We ran r2SCAN+U on Ca4MnTiO8 (P-1) and found that its maximum local moment m_max is 2.52 Bohr magnetons, its Js is 0.00 T and its magnetic energy difference ΔE = E_other − EFM (lowest-energy other order) is -6 meV per magnetic atom. We ran HSE06 on pyrochlore lutetium dititanate (Fd3̄m) and found that its calculated band gap is 4.43 eV. When Zr4InSn7 (I-4m2) is calculated with r2SCAN, the modulus of rigidity is 58 GPa and the Young's modulus is 145 GPa. We ran Meep, on r2SCAN+rVV10 with the gap of HSE06 on PaVO5 (C2/c) and found that its wire-grid polarizer extinction ratio at 365 nm is 0.0 dB and its WGP transmission T (λ = 365 nm) is 96 %.